Simulation summary

r²SCAN on r²SCAN+rVV10 geometries run on dried amorphous SiO2, with strained, exposed Si and 1.4 free OH per nm², surface Si atom (bonded to 3 O, and to O of the adsorbate; 1.5 Å below the adsorbate-free surface's top heavy atom) beside reacted MeSO3H (split into CH3O3S (on Si) and H (on O)), coverage 0.69 per nm² (remark: one small patch, and a learned potential made the glass; the surface is metastable, as it has a lower form; other products may be lower) finished: ground-state QTAIM charge of Si = 3.23 e, final-state Bader charge of Si, including the core-hole charge = 3.49 e
r2SCAN run on β-trisilicon tetranitride [P6_3/m, hexagonal], interstitial O atom, charge 0, atom: Si with 4 N at 1.74 to 1.87 Å and 1 O at 1.80 Å, 1.8 Å from the defect finished: Si Bader charge q (ground state) = 3.11 e, defect-induced change in the Bader charge on silicon = 0.03 e